We ran DFT (PBEsol) on calcium dicarbide (P-1) (started as P-1 (form 2)) and found that its ρ_calc is 2.252 g/cm3, its mean distance to the closest neighbouring atom is 1.689 angstrom, its lattice constant a is 3.789 angstrom, its cell parameter along the b axis is 3.926 angstrom, its c-axis length is 7.146 angstrom and its shortest interatomic distance involving Ca is 2.551 angstrom. In the lab, CaC2 (tetragonal, I4/mmm) shows a density of 2.2 g/cm³. When TaKI6 (C2/m) is calculated with HSE06+D3, the ρ_calc is 4.634 g/cm3, the mean distance to the closest neighbouring atom is 2.850 angstrom, the lattice constant a is 8.561 angstrom, the cell parameter along the b axis is 12.01 angstrom, the c-axis length is 7.118 angstrom and the lattice angle β of the conventional cell is 106.1 °. When In2Au2Ni (P-3m1) is calculated with r2SCAN meta-GGA, the ρ_calc is 11.69 g/cm3, the mean distance to the closest neighbouring atom is 2.725 angstrom, the lattice constant a is 4.419 angstrom, the c-axis length is 5.730 angstrom and the mean distance between the nickel site and the 6 closest atoms is 2.720 angstrom. We ran r2SCAN meta-GGA on Mn2V6Zr (C2/m) and found that its ρ_calc is 6.934 g/cm3, its mean distance to the closest neighbouring atom is 2.496 angstrom, its lattice constant a is 9.645 angstrom, its cell parameter along the b axis is 2.946 angstrom, its c-axis length is 9.122 angstrom and its lattice angle β of the conventional cell is 110.6 °. We ran r2SCAN meta-GGA on Pt2MoS4Te2 (C2/m) and found that its ρ_calc is 6.845 g/cm3, its mean distance to the closest neighbouring atom is 2.469 angstrom, its lattice constant a is 19.24 angstrom, its cell parameter along the b axis is 3.522 angstrom, its c-axis length is 6.262 angstrom and its lattice angle β of the conventional cell is 96.11 °. When Zr2Nb2Ge3 (C2/m) is calculated with r2SCAN meta-GGA, the ρ_calc is 7.525 g/cm3, the mean distance to the closest neighbouring atom is 2.695 angstrom, the lattice constant a is 10.65 angstrom, the cell parameter along the b axis is 3.679 angstrom, the c-axis length is 7.158 angstrom and the lattice angle β of the conventional cell is 112.8 °. We ran r2SCAN meta-GGA on zirconium orthogermanate (Cmmm) and found that its ρ_calc is 5.657 g/cm3, its mean distance to the closest neighbouring atom is 1.938 angstrom, its lattice constant a is 6.529 angstrom, its cell parameter along the b axis is 6.682 angstrom, its c-axis length is 3.066 angstrom and its mean distance between the zirconium site and the 6 closest atoms is 2.083 angstrom. When C8H9ClN2O3 (P-1) is calculated with HSE06+D3, the ρ_calc is 1.522 g/cm3, the mean distance to the closest neighbouring atom is 1.145 angstrom, the lattice constant a is 7.708 angstrom, the cell parameter along the b axis is 8.040 angstrom, the c-axis length is 9.098 angstrom and the average first-shell bond length around the Cl site is 1.703 angstrom. When LuSr2AsO6 (C2/m) is calculated with r2SCAN meta-GGA, the ρ_calc is 6.824 g/cm3, the mean distance to the closest neighbouring atom is 2.026 angstrom, the lattice constant a is 9.750 angstrom, the cell parameter along the b axis is 5.629 angstrom, the c-axis length is 5.663 angstrom and the lattice angle β of the conventional cell is 125.3 °. When ordered CuGe0.5Sn1.5O3 (Cm) is calculated with HSE06 hybrid DFT, the ρ_calc is 5.650 g/cm3, the mean distance to the closest neighbouring atom is 1.993 angstrom, the lattice constant a is 13.91 angstrom, the cell parameter along the b axis is 5.396 angstrom, the c-axis length is 5.165 angstrom and the lattice angle β of the conventional cell is 98.69 °. We ran r2SCAN meta-GGA on PtIrRu4W2 (P1) and found that its ρ_calc is 16.90 g/cm3, its mean distance to the closest neighbouring atom is 2.674 angstrom, its lattice constant a is 7.003 angstrom, its cell parameter along the b axis is 7.004 angstrom and its c-axis length is 7.037 angstrom. We ran DFT (PBEsol) on Sn2Co3Pd4 (C2/m) and found that its ρ_calc is 10.80 g/cm3, its mean distance to the closest neighbouring atom is 2.599 angstrom, its lattice constant a is 8.438 angstrom, its cell parameter along the b axis is 3.942 angstrom, its c-axis length is 8.115 angstrom and its lattice angle β of the conventional cell is 107.0 °. We ran HSE06 hybrid DFT on ordered GaSb0.25As0.75 (Cmc2_1) and found that its ρ_calc is 5.341 g/cm3, its mean distance to the closest neighbouring atom is 2.483 angstrom, its lattice constant a is 8.172 angstrom, its cell parameter along the b axis is 14.15 angstrom and its c-axis length is 6.725 angstrom. When C7F5N (Pc) is calculated with HSE06+D3, the ρ_calc is 1.859 g/cm3, the mean distance to the closest neighbouring atom is 1.303 angstrom, the lattice constant a is 3.792 angstrom, the cell parameter along the b axis is 6.523 angstrom, the c-axis length is 13.98 angstrom and the lattice angle β of the conventional cell is 94.50 °. We ran r2SCAN meta-GGA on YAu3Si2 (P6/mmm) and found that its ρ_calc is 10.89 g/cm3, its mean distance to the closest neighbouring atom is 2.694 angstrom, its lattice constant a is 5.748 angstrom, its c-axis length is 3.923 angstrom and its mean distance between the gold site and the 4 closest atoms is 2.569 angstrom. We ran r2SCAN meta-GGA on NbTaZn4O9 (P3c1) and found that its ρ_calc is 6.850 g/cm3, its mean distance to the closest neighbouring atom is 1.948 angstrom, its lattice constant a is 5.182 angstrom, its c-axis length is 14.16 angstrom and its mean distance between the zinc site and the 6 closest atoms is 2.138 angstrom. When MnCaF6 (Fm-3m) is calculated with r2SCAN meta-GGA, the ρ_calc is 2.606 g/cm3, the mean distance to the closest neighbouring atom is 1.862 angstrom, the lattice constant a is 8.107 angstrom and the mean distance between the manganese site and the 6 closest atoms is 1.807 angstrom. Experimentally, MnCaF6 (LiSbF6 type, R-3) has a density of 3.07 g/cm³ (powder, X-ray density). When Ge3Pb8C (P3m1) is calculated with r2SCAN meta-GGA, the ρ_calc is 7.904 g/cm3, the mean distance to the closest neighbouring atom is 2.651 angstrom, the lattice constant a is 4.479 angstrom, the c-axis length is 22.83 angstrom and the mean distance between the lead site and the 4 closest atoms is 2.868 angstrom. When Mo (Fd-3m) is calculated with r2SCAN meta-GGA, the ρ_calc is 9.786 g/cm3, the mean distance to the closest neighbouring atom is 2.733 angstrom, the lattice constant a is 7.311 angstrom and the average first-shell bond length around the Mo site is 2.859 angstrom. In the lab, Mo (cubic, Im-3m) shows a density of 10.2 g/cm³. We ran DFT (PBEsol) on Al4FeCr3 (P4/mmm) (remark: not the ground state) and found that its ρ_calc is 5.094 g/cm3, its mean distance to the closest neighbouring atom is 2.552 angstrom, its lattice constant a is 2.974 angstrom, its c-axis length is 11.79 angstrom and its mean distance between the chromium site and the 14 closest atoms is 2.757 angstrom. When Ru4NbGe3 (Pmmm) is calculated with r2SCAN meta-GGA, the ρ_calc is 10.43 g/cm3, the mean distance to the closest neighbouring atom is 2.630 angstrom, the lattice constant a is 3.087 angstrom, the cell parameter along the b axis is 4.287 angstrom, the c-axis length is 8.600 angstrom and the mean distance between the niobium site and the 8 closest atoms is 2.662 angstrom. We ran DFT (PBEsol) on gupeiite (triiron silicide) (-2.4% uniaxial strain along [001]) and found that its ρ_calc is 7.738 g/cm3, its mean distance to the closest neighbouring atom is 2.390 angstrom, its shortest Fe–neighbor distance in the first coordination shell is 2.390 angstrom, its longest Fe–X distance (X = first-shell neighbor) is 2.390 angstrom and its average transverse strain is 0.904 %. In the lab, unstrained Fe3Si (cubic, Fm-3m) shows a density of 7.23 g/cm³. When post-aragonite calcium carbonate is calculated with HSE06 hybrid DFT, the ρ_calc is 3.073 g/cm3, the mean distance to the closest neighbouring atom is 1.515 angstrom, the lattice constant a is 4.923 angstrom, the cell parameter along the b axis is 5.102 angstrom, the c-axis length is 4.306 angstrom and the mean distance between the calcium site and the 16 closest atoms is 2.811 angstrom. When CaCO3 (calcite, R-3c) is measured, the density is 2.711 g/cm³ (specific gravity). We ran HSE06 hybrid DFT on AgNa2PS4 (I-4) and found that its ρ_calc is 2.894 g/cm3, its mean distance to the closest neighbouring atom is 2.326 angstrom, its lattice constant a is 7.005 angstrom, its c-axis length is 7.320 angstrom and its mean distance between the phosphorus site and the 4 closest atoms is 2.043 angstrom. When ZnN3 (P21/c) is calculated with r2SCAN+D3(BJ), the ρ_calc is 3.319 g/cm3, the mean distance to the closest neighbouring atom is 1.409 angstrom, the lattice constant a is 3.725 angstrom, the cell parameter along the b axis is 11.01 angstrom, the c-axis length is 5.840 angstrom and the lattice angle β of the conventional cell is 116.1 °. When ZrV3S8 (R-3m) is calculated with r2SCAN+D3(BJ), the ρ_calc is 3.607 g/cm3, the mean distance to the closest neighbouring atom is 2.392 angstrom, the lattice constant a is 6.705 angstrom, the c-axis length is 17.75 angstrom and the mean distance between the vanadium site and the 6 closest atoms is 2.382 angstrom. When HfBa2GeO6 (P4/mmm) is calculated with DFT (PBEsol), the ρ_calc is 7.760 g/cm3, the mean distance to the closest neighbouring atom is 2.139 angstrom, the lattice constant a is 4.093 angstrom, the c-axis length is 7.941 angstrom and the mean distance between the hafnium site and the 6 closest atoms is 2.067 angstrom. When HfYGe (I4/mmm) is calculated with r2SCAN meta-GGA, the ρ_calc is 8.277 g/cm3, the mean distance to the closest neighbouring atom is 2.943 angstrom, the lattice constant a is 4.184 angstrom, the c-axis length is 15.59 angstrom and the mean distance between the hafnium site and the 8 closest atoms is 2.924 angstrom. We ran r2SCAN meta-GGA on InY3N (Pm-3m) and found that its ρ_calc is 5.903 g/cm3 and its lattice constant a is 4.810 angstrom. We ran r2SCAN meta-GGA on MgHg2SeTe2 (P3m1) and found that its ρ_calc is 6.474 g/cm3, its mean distance to the closest neighbouring atom is 2.747 angstrom, its lattice constant a is 4.518 angstrom, its c-axis length is 11.02 angstrom and its mean distance between the magnesium site and the 4 closest atoms is 2.709 angstrom. When TiMg6S8 (Fm-3m) is calculated with HSE06 hybrid DFT, the ρ_calc is 2.715 g/cm3, the mean distance to the closest neighbouring atom is 2.519 angstrom, the lattice constant a is 10.33 angstrom and the average first-shell bond length around the S site is 2.565 angstrom. We ran r2SCAN meta-GGA on Zn2Hg2Pd (R-3m) and found that its ρ_calc is 12.28 g/cm3, its mean distance to the closest neighbouring atom is 2.689 angstrom, its lattice constant a is 4.512 angstrom, its c-axis length is 14.69 angstrom and its mean distance between the mercury site and the 14 closest atoms is 3.040 angstrom.